First-principles data

a free-standing (100) film of 6 cation layers cut from non-polar orthorhombic (Pbcn) Hf0.5Zr0.5O2, indexed on a 4.9 × 5.7 × 5.2 Å cell, Hf and Zr in alternate planes, with 1 HF taken up on each face per 30 Å² cell; LDA on r²SCAN+rVV10 geometries (remark: not checked against measurements; the bare film is only metastable); E_ads per HF on the clean slab (negative if exothermic) -2.693 eV